{"formula": "scandium digermanide", "sg": "Cmcm", "xc": "DFT-PBEsol", "energy of formation [eV/atom]": -0.7}
{"formula": "KBiO3", "sg": "Cmcm", "xc": "DFT-r2SCAN", "energy of formation [eV/atom]": -1.3}
{"formula": "Cs2NaInF6 double perovskite", "xc": "DFT-HSE06", "energy of formation [eV/atom]": -2.9}
{"formula": "Pb4As3", "sg": "R-3m", "xc": "r2SCAN+rVV10", "energy of formation [eV/atom]": -0.1}
{"formula": "CoTh2N3", "sg": "Immm", "xc": "DFT-r2SCAN", "energy of formation [eV/atom]": -1.4}
{"formula": "BaHgSiTe4", "sg": "I-4", "xc": "r2SCAN+rVV10", "energy of formation [eV/atom]": -0.7}
{"formula": "ZrTaB2", "sg": "Amm2", "xc": "DFT-r2SCAN", "energy of formation [eV/atom]": -0.8}
{"formula": "ReGa", "sg": "P6_3/mmc", "xc": "DFT-r2SCAN", "energy of formation [eV/atom]": -0.1}
{"formula": "MgGa4N4", "sg": "R3m", "xc": "DFT-HSE06", "energy of formation [eV/atom]": -0.5}
{"formula": "ZrSnTe", "sg": "P4/nmm", "xc": "rev-vdW-DF2", "energy of formation [eV/atom]": -0.7}
{"formula": "LuPtSi", "sg": "I41md", "xc": "DFT-r2SCAN", "energy of formation [eV/atom]": -1.2}
{"formula": "molybdenum trioxide", "sg": "Ama2", "xc": "DFT-r2SCAN", "energy of formation [eV/atom]": -2.0, "experiment": "MoO3 (Pnma): formation enthalpy = -180 kcal/mol"}